Calculations on the reaction N(surface) + 3/2 F2(g) → 3 F(surface) + 1/2 N2(g) on GaN(0001) with a 3/4 ratio of F to top-layer Ga, after replacement of 2.9 N per nm² with 3 F per N (1.05 nm² supercell) with r²SCAN+rVV10 (remark: not checked against measurements; a rebuilt layer, which a real surface needn't reach; the polar slab has an unscreened field) yield a mean differential reaction energy over the range from zero to this coverage of -10.51 eV.